DFT results

Formula  Space group  Functional  Result
trigonal NiCuNaF6  #163  r2SCAN+U  field gradient Vzz (F) 10.5 ×10²¹ V/m²; field gradient's asymmetry (F) 0.94
Y8CoGa2  C2/m  DFT-r2SCAN  field gradient Vzz (Co) 0.99 ×10²¹ V/m²; field gradient's asymmetry (Co) 0.61; quadrupole coupling size (Co) 10.0 MHz; highest NQR line (Co) 2.06 MHz; field gradient Vzz (Ga) 2.90 ×10²¹ V/m²; field gradient's asymmetry (Ga) 0.39